Calculations on Sb replacing Pt at the peak of the γ-surface path for a 1/6[11-2] displacement on (111) in Pt [Fm-3m] with RPBE on r²SCAN geometries (remark: not checked against measurements) yield a segregation energy (on the site nearest the fault plane, negative if bound) of -0.197 eV.
Calculations on orthorhombic Pca2₁ Hf<sub>0.5</sub>Zr<sub>0.5</sub>O<sub>2</sub> ((011) film with ε<sub>xx</sub> = ε<sub>yy</sub> = +2% in the film plane, one Hf<sub>16</sub>Zr<sub>16</sub>O<sub>64</sub> SQS supercell, homogeneous reversal, former spacer layers carrying the polarization afterwards and former polar layers acting as spacers) with LDA (remark: the same calculation in r2SCAN+rVV10 missed its lab check; real films switch at far lower fields) yield an intrinsic coercive field from the path's steepest slope (forward) of 13.9 MV/cm and an intrinsic coercive field from the path's steepest slope (backward) of 14.1 MV/cm.
With RPBE, we obtain for Ru-for-Si substitution at the CSL interface of tetragonal MoSi<sub>2</sub>(110) and WC-type TaN(0001) (Ta-terminated) (area per solute 0.71 nm², supercell with 4:9 surface cells, rotation angle 0.1°, in-plane strains in TaN of 2.8% and 2.5%) (remark: not checked against measurements; an idealized interface, with no sites tried inside the TaN) a segregation energy from a substitutional site in bulk MoSi2 (negative if bound) (most stable site) of -2.98 eV.
Calculations on cyclo[C(CHC)CCCHCH] adsorbed on Ru(10-15) precovered with 8.9 O per nm² (1.35 nm² cell) with RPBE//rev-vdW-DF2 (remark: the same calculation in rev-vdW-DF2 missed its lab check on clean surfaces; the layer rearranges into a higher form than its reference, and a lower one may exist; the search may have missed a lower arrangement of the layer) yield a formation energy (against CH4(g) and H2(g)) of 11.18 eV and a change in adsorption energy from the clean surface (positive if weaker) of 1.98 eV.
With rev-vdW-DF2, we obtain for an ordered monolayer of the silanetriol C10H7F17O3Si (O-H* + R-Si(OH)3 → O-Si(OH)2R* + H2O, R = 1H,1H,2H,2H-perfluorodecyl) on hydroxylated monoclinic HfO2(001), with 7.6 bridging OH per nm² (3.79 molecules per nm², 1 per cell) (remark: the silanes aren't cross-linked) a number of gauche bonds in the tails of 1 per cell, a mean number of bonds to the surface of 3 per molecule, a mean bond length from the molecule's Si to the surface's O of 1.79 Å and a bond length from the molecule's O to the surface's Hf of 2.26 Å.
Calculations on adsorbed H<sub>2</sub>O on Mo(110) with preadsorbed I at 6.2 atoms/nm² (slab cell with a surface area of 1.12 nm²) with rev-vdW-DF2 yield a shortest bond from adsorbate O to surface Mo of 2.33 Å and a longest O-H bond length within the adsorbate of 0.99 Å.
With DD-r²SCAN, we obtain for the Mg–P complex (Mg<sub>Si</sub>–P<sub>Si</sub>) in β-Si<sub>3</sub>N<sub>4</sub> [P6<sub>3</sub>/m] (minimum-energy configuration at every charge state) (remark: the supercell may bias an open shell's anisotropy; not checked against measurements) a slope of the formation energy with tensile biaxial strain in the (001) plane (charge +1, Fermi level at the valence band top) of -178 meV/%, a slope of the formation energy with tensile strain under uniaxial stress along [100] (charge +1, Fermi level at the valence band top, minimum over orientations) of -71 meV/% and a slope of the formation energy with tensile strain under uniaxial stress along [100] (charge +1, Fermi level at the valence band top, maximum over orientations) of -26 meV/%.
With PBEsol, we obtain for a single W adatom at a B step (with a triangular microfacet) of Cu(111) (remark: the same calculation in r2SCAN+rVV10 missed its lab check on barriers; the adatom is metastable, as it's lower once it enters or rearranges the surface; functionals disagree on its spin) a hopping barrier on the upper terrace of 0.059 eV, a hopping barrier along the step's foot of 0.351 eV, a barrier for descending the step by a hop, from its upper edge of 0.891 eV, a Ehrlich-Schwoebel barrier by a hop (descent saddle less terrace saddle) of 0.832 eV, a barrier for descending the step by exchange, from its upper edge of 0.038 eV and a Ehrlich-Schwoebel barrier by exchange (descent saddle less terrace saddle) of -0.021 eV.
With r2SCAN, we obtain for Cl interstitial in amorphous In-Ga-Zn-O (In:Ga:Zn = 1:4:1) (averaged across sites) (remark: a learned potential made the glass; not checked against measurements; a lower hop is often missed; one hop doesn't show how mobile it is) a lowest single-hop barrier (charge -1, Cl moves to another place) of 1.42 eV.
Calculations on the Si–vacancy complex (Si<sub>Ga</sub>–Vac<sub>P</sub>) in GaP (charge -1, spin 1/2, about C1 symmetry, nucleus: P with 4 Ga at 2.35 to 2.39 Å, 2.39 Å from the atom with the most spin) with DD-PBE0 on HSE06 geometries (remark: a lower, rearranged state exists; the isotropic part lacks core polarization) yield an isotropic ³¹P hyperfine coupling a of 126 MHz and an axial ³¹P hyperfine coupling b (A∥ = a + 2b) of 15.9 MHz.
With HSE06, we obtain for the Be–vacancy complex (Be<sub>B</sub>–Vac<sub>N</sub>) in BN [F-43m] (charge -1, spin 1/2, about Cs symmetry, nucleus: N with 3 B at 1.52 to 1.53 Å and 1 Be at 1.70 Å, 4.06 Å from the atom with the most spin) a principal ¹⁴N hyperfine value (smallest in size) of 2.74 MHz, a principal ¹⁴N hyperfine value (middle in size) of 2.82 MHz, a principal ¹⁴N hyperfine value (largest in size) of 4.87 MHz and a core-polarization part of the isotropic ¹⁴N hyperfine coupling of -0.60 MHz.
Calculations on an O atom (bonded to 1 In, 2 Ga and 1 Zn; 2.59 Å from the defect) at interstitial H (charge -1; as H on metal; nearest metals Zn at 1.6 Å, Ga at 2.2 Å, Ga at 2.6 Å, Ga at 3.0 Å and Zn at 3.1 Å) in a-InGaZnO (In:Ga:Zn = 1:1:4) with HSE06 on r²SCAN geometries (remark: such values missed their lab check; a learned potential made the glass; usually not the lowest form at this charge; includes a lasting rearrangement of the glass; the sign means little, as η is near 1) yield a quadrupole coupling C_Q of ¹⁷O of 2.36 MHz.
Calculations on the reaction CO* → C* + O* on Al/Co-terminated CoAl(110) precovered with 6.6 CO per nm² (0.91 nm² cell) with rev-vdW-DF2 (remark: this method missed its lab check on clean surfaces' barriers; the layer rearranges into a higher form than its reference, and a lower one may exist; any barrier to entering the layer is left out) yield an energy of the transition state relative to the gas-phase reactant of 0.04 eV.
Calculations on the Ge–N complex (Ge<sub>Si</sub>–N<sub>i</sub>) in Si (overall spin moment 1 μB when the defect charge is 0, 0 μB when it is -1, metastable arrangement when it is 0) with HISS yield a mass-weighted displacement ΔQ between the charge states (0/-1) of 2.49 amu^½ Å and a largest displacement of an atom between the charge states (0/-1) of 0.50 Å.
With DD-RSH-CAM, we obtain for a substitutional Rh impurity at the Al site in GaAlSb<sub>2</sub> [P-4m2] (alloy with an ordered atomic arrangement) a distance from the Rh atom to its nearest neighbour, Sb (charge -2) of 2.57 Å and a displacement of the Rh atom from the lattice site (charge -2) of 0.20 Å.
With G0W0@ωB97X-D3(BJ)//ωB97X-D3(BJ), we obtain for gaseous Al(AsH3) (name: (arsine)aluminium) (remark: not checked against measurements) a binding energy of occupied level 1 (counted from the highest, with levels of like energy grouped) of 5.6 eV, a binding energy of occupied level 2 (counted from the highest, with levels of like energy grouped) of 8.5 eV, a binding energy of occupied level 3 (counted from the highest, with levels of like energy grouped) of 9.0 eV, a binding energy of occupied level 4 (counted from the highest, with levels of like energy grouped) of 12.1 eV, a binding energy of occupied level 5 (counted from the highest, with levels of like energy grouped) of 12.5 eV and a binding energy of occupied level 6 (counted from the highest, with levels of like energy grouped) of 13.5 eV.
Calculations on a substitutional Ni impurity in Ge (minimum-energy configuration at every charge state) with HSE06 (remark: the spin is unsure) yield a change in formation energy at a hydrostatic volume change of -1.5% (charge -1, Fermi level at the valence band top) of -48 meV, a change in formation energy at a hydrostatic volume change of +1.5% (charge -1, Fermi level at the valence band top) of 41 meV, a change in formation energy at -2% biaxial strain in the (001) plane in the most favourable orientation (charge -1, Fermi level at the valence band top) of -342 meV, a change in formation energy at +2% biaxial strain in the (001) plane in the most favourable orientation (charge -1, Fermi level at the valence band top) of -311 meV, a change in formation energy at -1% strain under uniaxial stress along [110] in the most favourable orientation (charge -1, Fermi level at the valence band top) of -137 meV and a change in formation energy at +1% strain under uniaxial stress along [110] in the most favourable orientation (charge -1, Fermi level at the valence band top) of -106 meV.
Calculations on the reaction P-O + HBr → P-Br + H-O of one molecule with one P-O bond in B- and P-doped silica glass with B:P:Si = 3:2:14 (simulated as Si<sub>28</sub>B<sub>6</sub>P<sub>4</sub>O<sub>75</sub>) (at a 1.58 Å scissile bond chosen as representative, where the attacked phosphorus has 4 O ligands and the leaving oxygen binds 1 B and 1 P at 140° to the bond) with r²SCAN+rVV10 (remark: the glass is a bond-switching model) yield a zero-point correction to the energy of the molecule beside the bond before it reacts (relative to the free gas and the empty glass) of 0.03 eV.
Calculations on the solution equilibrium [Ru(C<sub>2</sub>H<sub>7</sub>NO)(H<sub>2</sub>O)<sub>4</sub>]^2+ + H<sub>2</sub>O <=> [Ru(C<sub>2</sub>H<sub>7</sub>NO)(OH)(H<sub>2</sub>O)<sub>4</sub>]^+ + H^+ (water as solvent) (ligand, in any protonation state: ethanolamine) with PBE0-D3(BJ)/SMD//B3LYP-D4 with 12 explicit outer waters (remark: the same calculation in ωB97M-V/SMD missed its lab check; the method's mean absolute error on like measurements is 2.2 log units) yield a pKa at 25 °C of 8.5.
With HSE06 on r²SCAN geometries, we obtain for an O atom (bonded to 1 Ga and 3 Zn; 3.79 Å from the defect) at an O vacancy (charge +2; the missing O was bonded to 2 Ga and 2 Zn; nearest metals Zn at 2.1 Å, Ga at 2.5 Å, Ga at 2.6 Å, Ga at 2.6 Å and Zn at 2.7 Å) in a-Ga-Zn-O (cation ratio Ga:Zn = 1:2) (remark: such values missed their lab check; a learned potential made the glass) a quadrupole coupling C_Q of ¹⁷O of -2.14 MHz.
Calculations on an O atom (bonded to 2 In and 1 Ga; 2.59 Å from the defect) at an O vacancy (charge +2; the missing O was bonded to 1 In and 2 Ga; nearest metals Ga at 2.1 Å, Ga at 2.3 Å, In at 2.4 Å, Ga at 3.1 Å and Ga at 3.2 Å) in a-In-Ga-O (cation ratio In:Ga = 1:5) with HSE06 on r²SCAN geometries (remark: such values missed their lab check; a learned potential made the glass; includes a lasting rearrangement of the glass) yield a quadrupole coupling C_Q of ¹⁷O of 4.94 MHz.
Calculations on a Zn atom (bonded to 4 O; 2.50 Å from the defect) at an O vacancy with one H 3.5 Å away (charge -1; as H on metal; the missing O was bonded to 1 In and 3 Zn; the metals nearest to the vacant site are Zn at 1.5 Å, Zn at 2.0 Å, Zn at 2.1 Å, In at 2.1 Å and In at 3.5 Å) in amorphous In-Zn oxide (In:Zn = 1:3) with LAK on r²SCAN geometries (remark: such values missed their lab check; a learned potential made the glass; it may ionize in a larger cell; metals trap two of the electrons, and in HSE06 such forms are almost never as stable as charge +1; the sign means little, as η is near 1) yield a quadrupole coupling C_Q of ⁶⁷Zn of 20.2 MHz.
With r²SCAN ΔSCF on r²SCAN+rVV10 geometries, we obtain for a surface O atom (bonded to Si, and to Al of the adsorbate; 0.3 Å below the adsorbate-free surface's top heavy atom) beside the adsorbed product of the step O-AlMe(OiPr)* → O-AlHMe* + Me2C=O (earlier: AlMe2(OiPr) monomer binds at O-H and loses Me as CH4) on α-cristobalite SiO<sub>2</sub>(101) with 4.9 Q³ silanols/nm² (adsorbate coverage of 0.61 per nm²) (remark: its lab check passed, but had no case like this; the product may have lower forms) a core-level O 1s binding energy (from the vacuum level of the adsorbate-free surface, calibrated to one measured line) of 536.71 eV, a core-level O 1s binding-energy shift (relative to the substrate's own line) of -1.27 eV, an initial-state part of the O 1s shift (relative to the substrate's own line) of -1.17 eV and a final-state (screening) part of the O 1s shift (relative to the substrate's own line) of -0.10 eV.
Calculations on the surface reaction SiCl<sub>2</sub>SiCl<sub>3</sub>(a) → SiCl<sub>3</sub>(a) + SiCl<sub>2</sub>(a) on NiSi(010) terminated by both Ni and Si atoms (cell with b < a < c) with RPBE//rev-vdW-DF2 (remark: the saddle has no imaginary mode on a rigid slab) yield an activation barrier from the adsorbed reactant of 0.46 eV.